First-principles data

| compound | system | functional | volume per cation site (TS) [Å^3] | computed bandgap energy (at the transition state) [eV] |
|---|---|---|---|---|
| ZrO<sub>2</sub> (Pca2₁) doped with Ti at 12.5% of the cation sublattice | (111) film at 0% biaxial strain, one quasi-random Zr28Ti4O64 cell, lowest unconstrained path found for polarization reversal in 32 formula units | r2SCAN+rVV10 | 33.65 | 3.70 |